B4BaO12Ti3 (space group C2)
functional: r²SCAN+U
E_f: -2.99 eV per atom

BaK2O4Os (space group I-4m2)
functional: r2SCAN
electron effective mass: 1.30 m0

Y6RuAg5 (space group Cmmm)
functional: r2SCAN
plasma energy: 4.11 eV
RMS Fermi velocity: 4.58 ×10⁵ m/s
bulk resistivity × electron mean free path: 14.2 ×10⁻¹⁶ Ω m²
smallest intraband plasma frequency: 3.69 eV
Drude plasma energy (maximum over directions): 4.42 eV
product of bulk resistivity and mean free path (ρ0λ) along the optimal axis: 12.7 ×10⁻¹⁶ Ω m²

C16H11MnMoO9S2 (space group P-1)
functional: r²SCAN+rVV10
cell volume per atom: 11.8 Å^3/atom

indium sulfide (space group C2/m)
functional: r²SCAN with spin–orbit coupling
electronic band gap at the r2SCAN+SOC level: 1.05 eV
experimental value: In2S3 (β, I41/amd): band gap = 2.0 eV (direct)

Eu2Pt2In (space group C2/c)
functional: r2SCAN
plasma energy: 2.25 eV
RMS Fermi velocity: 2.71 ×10⁵ m/s
bulk resistivity × electron mean free path: 30.7 ×10⁻¹⁶ Ω m²
smallest intraband plasma frequency: 1.94 eV
Drude plasma energy (maximum over directions): 2.73 eV
product of bulk resistivity and mean free path (ρ0λ) along the optimal axis: 22.9 ×10⁻¹⁶ Ω m²

Pt12Cu3Ga (space group P4/mmm)
functional: r2SCAN
spectral reflectance R(λ) at 450 nm: 64 %
spectral reflectance R(λ) at 550 nm: 69 %
spectral reflectance R(λ) at 633 nm: 72 %
spectral reflectance R(λ) at 650 nm: 72 %

Hf2Ti3Zn3 (space group Pmmm)
functional: r2SCAN
electric field gradient Vzz at Hf: 2.01 ×10²¹ V/m²
Hf quadrupolar asymmetry parameter ηQ: 0.21
modulus of the hafnium nuclear quadrupole coupling e²Qq/h: 164 MHz
highest nuclear quadrupole resonance frequency of hafnium: 35.0 MHz

SbH3C2O4F6 (space group Cc)
functional: r²SCAN with spin–orbit coupling
energy separation of the spin-split valence bands: 0.00 meV
SOC-induced conduction-band spin splitting: 0.00 meV

Ca2Mg3Ga (space group Cm)
functional: r2SCAN
real part of the relative permittivity at 633 nm: -13
imaginary part of the dielectric constant at a wavelength of 633 nm: 12

AmNbO6Ra2 (space group Fm-3m)
functional: HSE06
computed energy band gap: 2.50 eV

CaMnP2 (space group P4/nmm)
functional: r2SCAN
minimum Mn–P interatomic distance: 2.40 Å
nearest-neighbour P–P distance: 2.69 Å
minimum Ca–P interatomic distance: 2.95 Å

C16H19NO4 (space group P21)
functional: r²SCAN+rVV10
minimum H–O interatomic distance: 0.99 Å
minimum C–H interatomic distance: 1.08 Å
minimum C–O interatomic distance: 1.22 Å
minimum C–N interatomic distance: 1.29 Å
nearest-neighbour C–C distance: 1.35 Å

Mg6PdPt5 (space group Cmmm)
functional: r2SCAN
width of the photon-energy range with hyperbolic dispersion: 0.00 eV
avg. Im ε_inter for λ from 800 to 2500 nm: 22

BiF5Ge (space group P1)
functional: r2SCAN
E_f: -2.40 eV per atom

Au5CoZn6 (space group C2/m)
functional: r2SCAN
Co-3d N(EF) per eV per Co atom: 0.33
Au-5d N(EF) per eV per Au atom: 0.044
Zn-3d N(EF) per eV per Zn atom: 0.005

C14H19NO5S (space group P21)
functional: r²SCAN+rVV10
avg. Bader charge (C): 0.18 e
avg. Bader charge (H): 0.07 e
avg. Bader charge (O): -1.27 e
avg. Bader charge (N): -1.34 e
avg. Bader charge (S): 3.77 e

Bi3SbY4 (space group P2/c), 121Sb Mössbauer effect
functional: r²SCAN+rVV10
Sb isomer shift relative to InSb: 1.51 mm/s
Mössbauer quadrupole coupling of antimony: 0.08 mm/s

Pd5Pt2Al (space group Pbam)
functional: r2SCAN
interband contribution to ε2 at 0.5 eV: 126
interband contribution to ε2 at 0.75 eV: 87
interband contribution to ε2 at 1 eV: 59
interband contribution to ε2 at 1.25 eV: 41
interband contribution to ε2 at 1.5 eV: 30
interband contribution to ε2 at 2 eV: 20

La3V2N6 (space group I4/mmm)
functional: r2SCAN
interband contribution to ε2 at 3 eV: 10
interband contribution to ε2 at 5 eV: 7.2

Al2Cu2SSe3 (space group C2)
functional: r2SCAN
energy spacing of the two uppermost valence bands: 0.10 eV

As4HfNi3PdZr2 (space group Pm)
functional: r2SCAN
resistivity × MFP, worst axis: 186 ×10⁻¹⁶ Ω m²

BaInGe2S6 (space group C2/c)
functional: r²SCAN+rVV10
plasma energy: 2.19 eV
RMS Fermi velocity: 5.75 ×10⁵ m/s
bulk resistivity × electron mean free path: 60.6 ×10⁻¹⁶ Ω m²
smallest intraband plasma frequency: 0.59 eV
Drude plasma energy (maximum over directions): 3.69 eV
product of bulk resistivity and mean free path (ρ0λ) along the optimal axis: 21.8 ×10⁻¹⁶ Ω m²

AlFLiO4P (space group P-1)
functional: r2SCAN
n-type DOS effective mass: 0.53 m0
effective conduction band density of states (300 K): 9.6e+18 cm^-3
energy separation to the next conduction band: 2.59 eV
mh: 5.0 m0
hole density-of-states effective mass: 7.2 m0
NV (300 K): 4.8e+20 cm^-3